Simulation summary

Q: What does rVV10 give for C46H44N6S2 (P-1, no. 2)?
A: The volume is 9.5 A^3/atom.

Task: estimate the r2SCAN meta-GGA result for Ag2InSbSe4 (Fmmm, no. 69).
Answer: density ρ 6.916 g/cm³ and average nearest-neighbor distance ⟨d_NN⟩ 2.807 Å

Task: estimate the HSE06 hybrid DFT result for Hf2ZrSiC4 (P3m1, no. 156) (ordered, space group P3m1, 30% unlike pairs).
Answer: ΔH_f -0.24 eV atom⁻¹

Task: estimate the LAK result for TaNi4Al5 (P4/mmm) (+1% biaxial strain in the (001) plane).
Answer: density of states within about 0.2 eV of the Fermi energy 0.401 states/eV per atom

Q: What does r2SCAN meta-GGA give for In3Ga2As5 (C2, no. 5) ((100)-plane biaxial strain: +1.2%)?
A: The ΔE vs. the undeformed cell is 2.321 meV atom⁻¹ and the mean in-plane normal stress in the tension-positive convention is 1.210 GPa.

Q: What does OFR2 give for Ti2MoCo (Fm-3m)?
A: The density of states within about 0.2 eV of the Fermi energy is 0.980 states/eV per atom and the Fermi velocity averaged over the Fermi surface is 3.154 10⁵ m/s.

Task: estimate the DFT (PBEsol) result for Ba2VO4 (I4/mmm).
Answer: single-crystal elastic constant C13 73.38 GPa, single-crystal elastic constant C33 170.2 GPa, single-crystal elastic constant C44 40.91 GPa, maximum local spin moment 0.619 μB, Poisson's ratio (Hill) 0.293 and longitudinal wave velocity of the polycrystalline aggregate 5.454 km/s

Q: What does r2SCAN meta-GGA give for Sr2TiIrO6 (C2/m, no. 12)?
A: The bulk modulus is 194 GPa.

Q: What does HSE06 hybrid DFT give for MoMn3Te8 (R-3m, no. 166)?
A: The maximum local spin moment is 3.877 μB.

Task: estimate the rev-vdW-DF2 result for GaB2N2P (Fmm2).
Answer: CBM effective mass 0.37 mₑ

Task: estimate the mBEEF result for tetragonal molybdenum monoboride (ε = -4.5% along [001], all other strain components zero).
Answer: density of states within about 0.2 eV of the Fermi energy 0.296 states/eV per atom, ΔE vs. the undeformed cell 43.04 meV atom⁻¹ and uniaxial normal stress (compression negative) -31.80 GPa

Task: estimate the PET-OMat-S (machine-learned potential) result for Ti3Co4Ag (R-3m).
Answer: volume 13.2 A^3/atom